DFT results

PBEsol gives CaAg3Ga (I4mm, No. 107) (with the lattice vectors of BaAg3Ga) (remark: without LO-TO splitting) an ω_max(Γ) of 165 1/cm.
SevenNet-0 (machine-learned potential) predicts that Y5SbP4 (Immm) (+4.5% shear strain between [010] and [001]) (remark: without LO-TO splitting) has an ω_max(Γ) of 293 1/cm.
r2SCAN predicts that Ta4Nb (R-3m, No. 166) (remark: without LO-TO splitting) has an ω_max(Γ) of 179 1/cm.
PBEsol gives AlB4N5 (Imm2, No. 44) (P = 3 GPa) (remark: without LO-TO splitting) an ω_max(Γ) of 1150 1/cm.
PET-OMAD-S (machine-learned potential) gives GaAl2BSb4 (Pm, No. 6) (remark: without LO-TO splitting) an ω_max(Γ) of 511 1/cm.
r2SCAN gives Li2MgHgF6 (R3, No. 146) (uniaxially strained by +3% along [0001], zero transverse strain) (remark: without LO-TO splitting) an ω_max(Γ) of 444 1/cm.
PBEsol predicts that TaNb3AsP3 (Pmm2, No. 25) (remark: without LO-TO splitting) has an ω_max(Γ) of 393 1/cm.
HSE06 predicts that CsZn2BO3Cl2 (R32, No. 155) (ε_biax = -1% in the (0001) plane) (remark: without LO-TO splitting) has an ω_max(Γ) of 1288 1/cm.
HSE06 predicts that CaAuAg (Imm2, No. 44) (remark: without LO-TO splitting) has an ω_max(Γ) of 190 1/cm.
PBEsol predicts that Hf4CN3 (P4/mmm, No. 123) (remark: without LO-TO splitting) has an ω_max(Γ) of 591 1/cm.
PET-MAD-S 1.6 (machine-learned potential) gives CaCuAl (P4/nmm, No. 129) (remark: without LO-TO splitting) an ω_max(Γ) of 293 1/cm.
PET-OMat-S (machine-learned potential) predicts that Mo2Ru2CN (Pm, No. 6) (remark: without LO-TO splitting) has an ω_max(Γ) of 584 1/cm.
PBEsol gives MgLa2ZrO6 (C2/m, No. 12) (remark: without LO-TO splitting) an ω_max(Γ) of 690 1/cm.
HISS predicts that Nb5Cu (Cmmm, No. 65) (remark: without LO-TO splitting) has an ω_max(Γ) of 246 1/cm.
PBEsol predicts that IrAl5 (Pmmm, No. 47) (biaxially strained by +2.4% in the (010) plane, cell otherwise fixed) (remark: without LO-TO splitting) has an ω_max(Γ) of 383 1/cm.
PBEsol gives α-Al4SiC4 (uniaxial strain ∥ [1-100]: +2%) (remark: without LO-TO splitting) an ω_max(Γ) of 890 1/cm.
CHGNet 0.3.0 (machine-learned potential) predicts that TiGaSi (Cmcm, No. 63) (remark: without LO-TO splitting) has an ω_max(Γ) of 352 1/cm.
r2SCAN gives GaInNAs (Pmn21, No. 31) (remark: without LO-TO splitting) an ω_max(Γ) of 575 1/cm.
r2SCAN predicts that MgCd2S3 (I-4m2, No. 119) (uniaxial strain ∥ [001]: +1.5%) (remark: without LO-TO splitting) has an ω_max(Γ) of 355 1/cm.
rVV10 predicts that AlAsSnSe (P3m1, No. 156) (remark: without LO-TO splitting) has an ω_max(Γ) of 338 1/cm.
HSE06 predicts that CdZn4SeTe4 (R3m, No. 160) (ε_biax = +1.2% in the (10-10) plane) (remark: without LO-TO splitting) has an ω_max(Γ) of 214 1/cm.
PET-OMat-S (machine-learned potential) predicts that BeCdGe2As4 (I-4) (+1% uniaxial strain along [001]) (remark: without LO-TO splitting) has an ω_max(Γ) of 463 1/cm.
PBEsol gives Na2AlGaS4 (I-42m, No. 121) (with the lattice vectors of Na2AlGaSe4) (remark: without LO-TO splitting) an ω_max(Γ) of 420 1/cm.
PET-MAD-S 1.6+D3(BJ) (machine-learned potential) gives Te2Se (R3m) (remark: without LO-TO splitting) an ω_max(Γ) of 220 1/cm.
PBEsol predicts that Co2NiAl3 (P4/mmm, No. 123) (with the lattice vectors of Co2PtAl3) (remark: without LO-TO splitting) has an ω_max(Γ) of 334 1/cm.
optB88-vdW gives SnSe (I4/mmm) (at 2 GPa) (remark: without LO-TO splitting) an ω_max(Γ) of 162 1/cm.
r2SCAN predicts that Al5N2P2As (R3m) (remark: without LO-TO splitting) has an ω_max(Γ) of 725 1/cm.
r2SCAN predicts that Be2Mg2SeTe3 (R3m, No. 160) (remark: without LO-TO splitting) has an ω_max(Γ) of 512 1/cm.
HSE06 predicts that CdScSe2 (R-3m, No. 166) (remark: without LO-TO splitting) has an ω_max(Γ) of 276 1/cm.
PBEsol predicts that VNi2Si2 (P4/mbm) (remark: without LO-TO splitting) has an ω_max(Γ) of 422 1/cm.
r2SCAN gives MgGa2HfO6 (R3, No. 146) (uniaxial strain ∥ [11-20]: -1.2%) (remark: without LO-TO splitting) an ω_max(Γ) of 695 1/cm.
HSE06 gives CaBiSe3 (C2/m, No. 12) (with the lattice vectors of BaBiSe3) (remark: without LO-TO splitting) an ω_max(Γ) of 235 1/cm.